Simulation summary

Within PBEsol, ZnGeFe4O8 (F-43m) is found to have a formation energy of -1.31 eV/atom.
Within PET-OMat-S (machine-learned potential), Fe6As2P (P-6) is found to have a formation energy of -0.17 eV/atom.
Within PBE, ilmenite cadmium metastannate (R$\bar{3}$) (remark: doubtful: it includes the strain energy of another functional's geometry) is found to have a formation energy of -1.34 eV/atom.
In$_{2}$PAs (R3m) was studied in PBEsol, where its formation energy equals -0.20 eV/atom.
Experiment gives Ge3N4 (phase not stated) a formation enthalpy of -65.3 kJ/mol, or -0.0967 eV/atom (298 K). phenacite-type germanium(IV) nitride was studied in revPBE+D3(BJ), where its formation energy equals -0.07 eV/atom.
Sn$_{3}$PtSe$_{2}$S$_{6}$ (R$\bar{3}$m) was studied in WC (remark: doubtful: it includes the strain energy of another functional's geometry), where its formation energy equals -0.46 eV/atom.
Within r2SCAN, Ni$_{2}$AsBi (P$\bar{6}$m2) is found to have a formation energy of -0.09 eV/atom.
Within PET-OMat-S (machine-learned potential), CsRbSnI$_{6}$ (cesium rubidium tin iodide) (F$\bar{4}$3m) is found to have a formation energy of -1.03 eV/atom.
PtAuGe8 (C222) was studied in SCAN (remark: doubtful: it includes the strain energy of another functional's geometry), where its formation energy equals -0.02 eV/atom.
CdHgS2 (P3m1) was studied in rev-vdW-DF2, where its formation energy equals -0.47 eV/atom.
Hg$_{3}$Zn$_{3}$TeS$_{2}$Se$_{3}$ (P31m) was studied in PBE, where its formation energy equals -0.40 eV/atom.
Within r2SCAN+rVV10, SnGeSb$_{2}$Te$_{5}$ (Cm) (remark: doubtful: it includes the strain energy of another functional's geometry) is found to have a formation energy of -0.09 eV/atom.
Within PBEsol, Li8Cd4SnPd3 (Pm-3m) is found to have a formation energy of -0.33 eV/atom.
Within PBEsol, AlGaS$_{3}$ (aluminum gallium sulfide) (R3c) is found to have a formation energy of -0.85 eV/atom.
Tl$_{4}$Al$_{4}$P$_{4}$Sb$_{3}$As (P3m1) was studied in PBE, where its formation energy equals 0.00 eV/atom.
Within MACE-MPA-0 (machine-learned potential), Na$_{3}$LiC$_{2}$O$_{6}$ (Cm) is found to have a formation energy of -1.89 eV/atom.
Within PET-OMat-S (machine-learned potential), Ga3Sb2P (Imm2) is found to have a formation energy of -0.20 eV/atom.
Within PBE+D4, In$_{4}$AlP$_{5}$ (indium aluminum phosphide) (R3m) is found to have a formation energy of -0.29 eV/atom.
Al$_{4}$B$_{4}$N$_{4}$As$_{3}$P (P$\bar{6}$m2) was studied in PBE+D4 (remark: doubtful: it includes the strain energy of another functional's geometry), where its formation energy equals -0.28 eV/atom.
Within PBE+D3(BJ), MgZn$_{2}$O$_{3}$ (magnesium zinc oxide) (Cm) (remark: doubtful: it includes the strain energy of another functional's geometry) is found to have a formation energy of -1.85 eV/atom.
Hf$_{2}$Zr$_{2}$TiN$_{5}$ (hafnium zirconium titanium nitride) (Immm) was studied in LAK (remark: doubtful: it includes the strain energy of another functional's geometry), where its formation energy equals -1.77 eV/atom.
Within AM05, tantalum diselenide (C2/m) (remark: doubtful: it includes the strain energy of another functional's geometry) is found to have a formation energy of -0.80 eV/atom.
TiTaSi$_{2}$ (titanium tantalum silicide) (P$\bar{6}$m2) was studied in PET-OMAD-S (machine-learned potential), where its formation energy equals -0.47 eV/atom.
Ti$_{4}$Al$_{3}$Si$_{5}$ (titanium aluminum silicide) (Cm) was studied in PBEsol, where its formation energy equals -0.56 eV/atom.